Simulation summary

* orthorhombic CdZn2S2Se [Imm2]: PET-OMAD-S (machine-learned potential) E_form -0.71 eV atom⁻¹
* tetragonal Rh2CoNiAl4 [P4/mmm]: PBEsol E_form -0.83 eV atom⁻¹